DFT results

Compound  Symmetry  System  Functional  Remark  Result
cubic titanium orthosilicate  F-43m  -  SCAN  -  calculated minimum direct band gap 4.694 eV
GaB3N2P2  Pmm2  -  PBEsol+D3(BJ)  -  average volume per atom 12.4 Å^3/atom
KC  I41/acd  -  HSE06@PBE  -  calculated E_gap 4.48 eV
rhombohedral Zn2Hg3Se2Te3  R3m  +2.4% axial strain in the [11-20] direction  PBE  -  strain energy E_s 2.022 meV atom⁻¹; stress along the uniaxial loading direction (positive for tension) 0.896 GPa
trigonal TiSiC2  P3m1  (0001) biaxial strain, ε = +2%  PET-OMat-S (machine-learned potential)  -  average volume per atom 12.2 Å^3/atom
orthorhombic Ta2Ti2Si3Ge  Pmm2  -  PET-OMat-S (machine-learned potential)  -  average volume per atom 15.9 Å^3/atom
Ta5N6  P63/mcm  +4.5% biaxial strain in the (10-10) plane, other dimensions held  MACE-MPA-0 (machine-learned potential)  -  strain energy E_s 93.50 meV atom⁻¹; direction-averaged in-plane stress σ_ip (positive for tension) 27.37 GPa
cubic mercuric sulfate  F-43m  -  SevenNet-l3i5 (machine-learned potential)  -  lowest zone-centre optic mode frequency (negative when imaginary) -142.1 1/cm
tetragonal NiCoSi4  P4/mmm  (001) biaxial strain, ε = -1.2%  GFN1-xTB (tight binding)  -  strain energy E_s 0.703 meV atom⁻¹; direction-averaged in-plane stress σ_ip (positive for tension) -1.021 GPa
tetragonal WLi4O4  I4/mmm  -  LDA  -  conduction-band effective mass 1.42 m0
Pb3Se2Te  C2/m  -1% biaxial strain in the (001) plane  GFN1-xTB (tight binding)  -  strain energy E_s 1.849 meV atom⁻¹; direction-averaged in-plane stress σ_ip (positive for tension) -1.079 GPa
1T-hafnium diselenide  P-3m1  (0001) biaxial strain, ε = +3%  LDA  without LO-TO splitting  highest phonon wavenumber at q = 0 (without LO–TO splitting) 205 1/cm
monoclinic MoWS2Se2  Cm  (100) biaxial strain, ε = -1.5%  r2SCAN+D3(BJ)  -  hole conductivity effective mass (directional harmonic mean) 0.871 m0; strain energy E_s 7.489 meV atom⁻¹; direction-averaged in-plane stress σ_ip (positive for tension) -4.131 GPa
tetragonal Cu2TiSc  P4/mmm  -3.6% (001) biaxial strain, out-of-plane dimension fixed  r²SCAN  -  magnetic moment per atom 0.16 μ_B/atom
tetragonal TiBa3O5  I4/mcm  (110) biaxial strain, ε = +0.5%  vdW-DF2  doubtful  hole conductivity effective mass (directional harmonic mean) 1.375 m0
Ga2AlB3N6  Amm2  at 3 GPa  HSE06@PBE  -  calculated minimum direct band gap 3.618 eV
tetragonal ScGa2InN4  P-42m  -  PBEsol  -  calculated minimum direct band gap 1.830 eV
tetragonal Nb2Ta2CN3  I4/mmm  -  r²SCAN  -  calculated E_gap 0.00 eV
hexagonal Au4GdB  P6/mmm  -  PBE+U  -  unit cell dimension a 5.802 Å; cell length c 7.621 Å
orthorhombic AgW3  Cmmm  under 4.5 GPa pressure  revPBE  -  average DOS within approximately ±0.2 eV of the Fermi level 0.593 states/eV per atom; ⟨v_F⟩ 5.525 10⁵ m/s
Zn3SeTe2  I-4m2  -  PBEsol+D3  -  arithmetic mean of the Voigt and Reuss shear moduli 25.26 GPa; isotropic Young's modulus in the Voigt–Reuss–Hill (VRH) scheme 66.36 GPa; single-crystal elastic constant C11 100.4 GPa; single-crystal elastic constant C12 30.09 GPa; single-crystal elastic constant C13 48.93 GPa
tetragonal copper(II) oxide  P4_2/mmc  under 4 GPa pressure  RPBE  -  average DOS within approximately ±0.2 eV of the Fermi level 0.570 states/eV per atom; ⟨v_F⟩ 2.895 10⁵ m/s
tetragonal SrLi2GeS4  I-42m  (001) biaxial strain, ε = +1.6%  PBE  -  conduction-band effective mass 0.44 m0
orthorhombic AlZnCuP2  Pmmm  -  LDA  -  formation energy 0.09 eV/atom
cubic cesium lead trifluoride  -  -0.75% axial strain in the [001] direction  PBE+SOC  -  calculated minimum direct band gap 1.596 eV
Sr2ZrRuO6  I4/m  +2% biaxial strain in the (001) plane  LDA  -  magnetic moment per atom 0.20 μ_B/atom
tetragonal Al2CoRu  P4/mmm  -  PBEsol  -  average DOS within approximately ±0.2 eV of the Fermi level 0.571 states/eV per atom; ⟨v_F⟩ 4.194 10⁵ m/s
hexagonal MoW3Se6Te2  P-6m2  -  rev-vdW-DF2  -  calculated E_gap 0.23 eV
monoclinic Au4N3Br2Cl  C2  -  r²SCAN  -  average volume per atom 19.8 Å^3/atom
WSSe  -  nanosheet  PBE  doubtful  electron affinity (EA) 4.10 eV
YAl2Si2  P-3m1  at 6 GPa  PBEsol  -  lowest zone-centre optic mode frequency (negative when imaginary) 164.0 1/cm
tetragonal TiZrHf2S8  P-42m  under 2.5 GPa pressure  LDA  -  conduction-band effective mass 0.19 m0